With DFT-HSE06, we obtain for ScPt₅P in P4/mmm, tetragonal a calculated energy band gap of 0.0 eV.

With DFT-r2SCAN, we obtain for Hf₃VS₄Se₄ in P3̄m1, trigonal a calculated energy band gap of 0.0 eV.

With DFT (LDA), we obtain for Mo2Co2Al in Immm (on the lattice of Ti2Co2Al) a calculated energy band gap of 0.0 eV.

With QSGW, we obtain for HfSnO4 in Pm (remark: doubtful: the cells may differ in a second way, such as a distortion that only some of them made, so their differences needn't come from the stated change) a calculated energy band gap of 4.7 eV.

With DFT-HSE06, we obtain for TaRh₃Co₃Al in Amm2, orthorhombic (+1.5% shear deformation between [001] and [010]) a calculated energy band gap of 0.0 eV.

Calculations on LuNiP₂ in P4/nmm, tetragonal with DFT-HSE06 yield a calculated energy band gap of 0.0 eV.

With DFT (LDA), we obtain for Mn₃Cu₃Se₈ in R3̄m, rhombohedral (parallel (FM) spin order) a calculated energy band gap of 0.0 eV.

Calculations on ordered GeSe₀.₅Te₀.₅ in Cm, monoclinic (+3% isotropic strain within the (001) plane) with DFT-PBEsol (remark: doubtful: the gap is so narrow that the bands may be crossed or inverted) yield a calculated energy band gap of 0.1 eV.

With PBEsol+SOC, we obtain for ScRuZn₅ in P4/mmm, tetragonal (in the unit cell of ScRuAl₅) a calculated energy band gap of 0.0 eV.

With rev-vdW-DF2, we obtain for ordered WSe₀.₂₅Te₁.₇₅ in Pm, monoclinic (uniaxial ε_[100] = +2.4%, ε_⊥ = 0) a calculated energy band gap of 0.7 eV.

Calculations on Ni₇AuAl₄ in Pm, monoclinic with DFT-HSE06 yield a calculated energy band gap of 0.0 eV.

With rev-vdW-DF2, we obtain for ZrTeS2 in Pm (+1% biaxial strain in the (001) plane) a calculated energy band gap of 0.0 eV.

With DFT-HSE06, we obtain for LuAlH₆ in R3̄m, rhombohedral a calculated energy band gap of 3.0 eV.

With DFT-r2SCAN, we obtain for BaAg₂TiSSe₃ in Cm, monoclinic a calculated energy band gap of 0.6 eV.

Calculations on Ga2Al5P7 in R3m (+2% uniaxial strain along [11-20], other dimensions held) with DFT-r2SCAN yield a calculated energy band gap of 1.8 eV.

Calculations on Mo₄Ru₅Ag in C2/m, monoclinic with DFT-HSE06 yield a calculated energy band gap of 0.0 eV.

With B3PW91, we obtain for MgY₂Se₄ in Fmm2, orthorhombic (remark: doubtful: a label or description may not fit the structure that was computed) a calculated energy band gap of 0.8 eV.

Calculations on HfRhPdZn in I4̄m2, tetragonal with DFT-HSE06 yield a calculated energy band gap of 0.0 eV.

Calculations on Sn₃Pb₃STe₅ in Cm, monoclinic (-0.8% isotropic strain within the (001) plane) with DFT-HSE06 yield a calculated energy band gap of 0.6 eV.

With DFT-r2SCAN, we obtain for ordered Ba₁.₅Sr₀.₅GeO₄ in Amm2, orthorhombic (+3% shear deformation between [100] and [010]) a calculated energy band gap of 3.1 eV.

With evGW@r²SCAN, we obtain for chalcopyrite CuGaS₂ in I4̄2d, tetragonal (+1.5% uniaxial deformation along [100]) a calculated energy band gap of 2.1 eV. As measured, unstrained CuGaS2 (chalcopyrite, I-42d) has a band gap of 2.4 eV (300 K).

Calculations on Cl in Cmce, orthorhombic (+0.75% uniaxial deformation along [100]) with DSH (remark: doubtful: the step to a band edge, which was taken from another method's bands, may not hold here) yield a calculated energy band gap of 6.5 eV.

With DFT-HSE06, we obtain for ordered PbGe₀.₈Sn₀.₂ in Imm2, orthorhombic a calculated energy band gap of 0.0 eV.

With DFT (LDA), we obtain for ordered Al₀.₁₂₅Sc₀.₇₅In₀.₁₂₅N in C2/m, monoclinic a calculated energy band gap of 0.5 eV.